Simulation summary

At the r2SCAN with semicore states level, an O atom (bonded to 3 In and 1 Ga at 2.12 to 2.21 Å) in amorphous InGaO_x (In/Ga = 3/1) (melt-quench model no. 6, without defects) (remark: such values missed their lab check; a learned potential made the glass) shows a ¹⁷O quadrupolar coupling constant C_Q of -3.41 MHz.
At the r2SCAN level, Ga-site-doped InGaZnO$_{4}$ (R3m, W/(W + Ga) = 4 at.%, N_W = 4.9×10²⁰ cm⁻³) (separate-layer Ga and Zn ordering, periodic doping with neutral dopants, undoped r2SCAN lattice constants kept, 3m site) (remark: not checked against measurements; another form is close in energy, and other methods may prefer it) shows a ⟨d$_{NN}$⟩ around W of 1.984 Å, a shortest nearest-neighbour bond length at the tungsten atom of 1.928 Å, a longest bond length around W of 2.080 Å, a W off-center displacement of 0.00 Å, a total spin moment per impurity of 2.01 μ_B and an average nearest-neighbor distance of the replaced atom in the undoped crystal of 1.932 Å.
According to r2SCAN+rVV10, the reaction Se-Se + H2 → Se-H + H-Se of one molecule with one Se-Se bond in amorphous GeSe2 (at one 2.31 Å bond picked for a low transition state and for a low product, with the attacked Se bonded to 1 Se and 1 Ge, and the leaving Se to 1 Se and 1 Ge at an angle of 100° to the bond, with the molecule beside it, before it reacts) (remark: a learned potential made the glass) has a distance between the attacked and leaving Se atoms of 2.31 Å, a Se–H distance (attacked atom to the molecule's attacking atom) of 4.59 Å, a d(H_attacking–H_transferred) of 0.75 Å and a distance of the transferred hydrogen atom from the leaving selenium atom of 4.87 Å.
According to HSE06, near-interfacial V_O defect with one F atom added, a-SiO$_{2}$ on a-InGaZnO$_{4}$ (at a depth of 6.3 Å in amorphous InGaZnO$_{4}$ from interface 2) (remark: one site in one model; an unsure charge correction; a lower structure may be missing; not checked against measurements) has an E$_{B}$, positive when bound, relative to interstitial F 5.1 Å deep in amorphous InGaZnO$_{4}$, E$_{F}$ = E$_{VBM}$ of amorphous InGaZnO$_{4}$ of 1.61 eV and a F dissociation energy to interstitial F 5.1 Å into a-InGaZnO$_{4}$, E$_{F}$ at mid-gap of a-InGaZnO$_{4}$ of 1.61 eV.
At the r2SCAN level, an In atom (bonded to 6 O; 3.50 Å from the defect) at an O vacancy holding one H (charge -1; as H on metal; the missing O was bonded to 3 Ga; nearest metals Ga at 2.0 Å, Ga at 2.0 Å, Ga at 2.6 Å, In at 3.2 Å and Ga at 3.3 Å) in amorphous InGaO_x (In/Ga = 1/2) (remark: not checked against measurements; a learned potential made the glass; metals trap two of the electrons, and in HSE06 such forms are almost never as stable as charge +1; without the cell's charged background, about 0.2 eV higher per unit of positive charge; with the core hole its sign may differ) shows an initial-state ΔBE(In 1s) vs. the In mean in the defect-free film of -0.16 eV and an initial-state In 1s core-level binding energy shift relative to the same atom in the defect-free structure of -0.07 eV.
According to LAK on r2SCAN geometries, a Zn atom (bonded to 4 O; 3.64 Å from the defect) at an O vacancy holding one H (charge -1; as H on metal; the missing O was bonded to 3 Ga; nearest metals Ga at 1.6 Å, Ga at 1.7 Å, Ga at 2.2 Å, Zn at 3.3 Å and Ga at 3.5 Å) in amorphous GaZnO_x (Ga/Zn = 2/1) (remark: such values missed their lab check; a learned potential made the glass; metals trap two of the electrons) has a ⁶⁷Zn NMR quadrupolar coupling parameter C_Q of -15.6 MHz.
According to CCSD(T)//ωB97X-D3(BJ), the gas-phase dissociative ionization e⁻ + AlMe2(acac) → AlMe2 + acac⁺ (rearranged) + 2 e⁻ (acac: acetylacetonato) (remark: not checked against measurements) has a thermodynamic threshold energy at 0 K of 14.32 eV.
At the HISS level, interstitial H in zinc-blende ZnSe [F-43m] (net spin 0 μB at charge +1 and 1 μB at charge 0) (remark: a lower electronic state was found; one charge is never the lowest (negative U); one vibration describes it poorly; from an extrapolated curve; such values missed their lab check) shows a mean number of phonons emitted (Huang–Rhys factor) on relaxing in charge state 0 from the charge +1 geometry of 48.